Computed values

| crystal | space group | case | functional | remark | result |
|---|---|---|---|---|---|
| (001)-oriented NbTi surface | P4/nmm | 6.4 Å thick | PBEsol | - | calculated bandgap 0.00 eV |
| (110)-oriented IrFe2Zr3 surface | P4/mmm | 4.5 Å thick | r2SCAN | - | average distance from each atom to its closest neighbor 2.570 Å; height difference between the highest and lowest nuclei in the film 2.546 Å; minimum distance between any two atoms 2.542 Å |
| Rh3Nb2Ta | P4/mmm | neutral oxygen interstitial defect, 24-site supercell, all Δμ = 0 relative to the elemental phases | SCAN+rVV10 | doubtful: it includes the strain energy of another functional's geometry | formation energy -2.89 eV |
| Cr2Ti3C2N3 | R-3m | neutral chromium vacancy, calculated in a cell of 40 atoms | PBEsol+DMFT | - | largest local d moment surviving at long times in the paramagnet 2.278 μ_B; maximum equal-time d-shell moment 2.737 μ_B |
| Ti5Sb | Cmmm | (010) surface, 19.5 Å film | r²SCAN+SOC | - | N(E) within ~0.2 eV of E_F 1.286 states/eV per atom |
| RhFe4Ta | F-43m | ruthenium incorporated on the iron sublattice, sublattice concentration 1/16 | PBEsol | - | lattice parameter a 6.650 Å; avg. dopant–NN distance (6 neighbors) 2.397 Å; change in average atomic volume 1.344 % |
| Rb3PtO4 | I4/mmm | neutral Rb vacancy (4-fold site), 32-atom cell | r2SCAN | - | average displacement of first-nearest-neighbor atoms away from the defect site 0.023 Å; largest displacement of a host atom 0.153 Å |
| ZnSc3O | P6_3/m | neutral carbon interstitial defect, calculated in a cell of 30 atoms | PBEsol | - | N(E) within ~0.4 eV of E_F 0.748 states/eV per atom |
| Sb3Se4 | R-3m | - | LDA | - | N(E) within ~0.4 eV of E_F 0.374 states/eV per atom |
| Sc2ZrCo3 | P4/mmm | (101) surface, 11.8 Å film | r²SCAN+rVV10 | doubtful: it includes the strain energy of another functional's geometry | surface energy γ 2.48 J/m2 |
| Pd3AgCu2 | P-3m1 | (10-10) surface, 4.7 Å film | r²SCAN+SOC | - | N(E) within ~0.2 eV of E_F 0.663 states/eV per atom |
| nine-layer rhombohedral barium ruthenate | - | bismuth incorporated on the ruthenium sublattice (site 1 of 2), sublattice concentration 1/6 | LDA | - | N(E) within ~0.4 eV of E_F 0.567 states/eV per atom |
| VRb2Br6 | Fm-3m | neutral xenon interstitial defect, calculated in a cell of 36 atoms | r2SCAN | - | N(E) within ~0.4 eV of E_F 0.260 states/eV per atom; spin polarization P close to the Fermi level 99.22 %; total spin moment per cell 5.998 μ_B; largest local magnetic moment (spin contribution) 1.743 μ_B |
| ordered Ta0.8Nb0.2Ir | P4/mmm | scandium incorporated on the tantalum sublattice (site 2 of 2), sublattice concentration 1/16 | SG4 | - | N(E) within ~0.4 eV of E_F 0.778 states/eV per atom |
| (0001)-oriented NiGeO3 surface | R-3 | 4.5 Å thick | r2SCAN | - | ionization energy 5.65 eV |
| Ni7Pd3 | P-6m2 | zinc incorporated on the nickel sublattice (site 4 of 4), 14.3% Zn substitution | HSE06 | doubtful: the cell isn't fully relaxed | N(E) within ~0.4 eV of E_F 0.463 states/eV per atom; spin polarization P close to the Fermi level -42.15 %; total spin moment per cell 6.307 μ_B; largest local magnetic moment (spin contribution) 1.200 μ_B |